Simulation summary

With PBEsol, we obtain for NaCl-type AlN with 8.33% Li and 16.7% Ti substitution on the cation sublattice (fully relaxed Al36Ti8Li4N48 supercell, one special quasi-random structure) (remark: not checked against measurements) a unit-cell edge length a of 4.091 angstrom.